Computed values

orthorhombic Au2V (Immm), (110)-oriented surface, top layer Au2V, then Au2V by r2SCAN => tensile surface stress averaged over directions 2.0 N/m
hexagonal MnN3Sr3 (P63/m), (10-10)-oriented surface, top layer Sr, then N and Sr by r2SCAN => tensile surface stress averaged over directions 0.8 N/m
novgorodovaite (Ca2(C2O4)Cl2·2H2O), (110)-oriented surface, top layer Ca, then OH by r2SCAN => tensile surface stress averaged over directions 0.4 N/m
lacunar spinel GaSe8Ta4, (110)-oriented surface, top layer 2 Se, then Ta by r2SCAN => tensile surface stress averaged over directions 0.2 N/m
monoclinic CsF4V (P2/c), (010)-oriented surface, top layer Cs, then Cs and 4 F by r²SCAN+U => tensile surface stress averaged over directions -0.6 N/m
orthorhombic Ba3Bi4Li4 (Immm), (121)-oriented surface, top layer Li, then Bi by r²SCAN+rVV10 => tensile surface stress averaged over directions 0.2 N/m
tetragonal CoGa3 (P42/mnm), (100)-oriented surface, top layer a half layer of Ga, then CoGa2 by r2SCAN => tensile surface stress averaged over directions 1.8 N/m
cubic Cr3NRh (Pm-3m), (111)-oriented surface, top layer a half layer of N, then Cr3Rh by r2SCAN => tensile surface stress averaged over directions 1.2 N/m
monoclinic KMnF4·H2O (C2/c), (10-1)-oriented surface, top layer H, then HO by r²SCAN+U => tensile surface stress averaged over directions 0.2 N/m
Mo2FeB2 (P4/mbm), (201) surface, ending in B over Mo by r2SCAN => tensile surface stress averaged over directions 3.8 N/m
hexagonal CdCuPr (P-62m), (10-10)-oriented surface, top layer Pr, then Cu by r2SCAN => tensile surface stress averaged over directions 0.9 N/m
orthorhombic Ir3Si5Y2 (Ibam), (010)-oriented surface, top layer Si, then Ir by r2SCAN => tensile surface stress averaged over directions 1.3 N/m